Computed values

clean (010) face of orthorhombic NiSi (Pnma, shortest axis b), surface Ni atom (bonded to 4 Si, and to Cl of the adsorbate; 0.2 Å above the adsorbate-free surface's top heavy atom; one of 2 alike) beside reacted MoOCl4 (split into Cl3MoO (on Ni and Si) and Cl (on Si)), adsorption density 0.89 nm⁻² | PBEsol ΔSCF on r2SCAN+rVV10 geometries (remark: its lab check passed, but had no case like this; the thin slab distorts; the surface is metastable, as it has a lower form; its calibration, in a metal, may not carry over; other products may be lower) | binding energy of the Ni 2p3/2 photoemission line (zero at the Fermi level, calibrated using one measured line): 852.81 eV
clean (110) surface of NiAl, surface Ni atom (bonded to 6 Al and 4 Ni, and to Ga of the adsorbate; 0.2 Å below the adsorbate-free surface's top heavy atom) beside intact adsorbed GaCl3, adsorption density 1.08 nm⁻² | RPBE ΔSCF on r2SCAN+rVV10 geometries (remark: its lab check passed, but had no case like this; at best metastable, as a reacted form is lower) | binding energy of the Ni 2p3/2 photoemission line (zero at the Fermi level, calibrated using one measured line): 853.14 eV | Ni 2p3/2 core-level shift with respect to the substrate line: 0.27 eV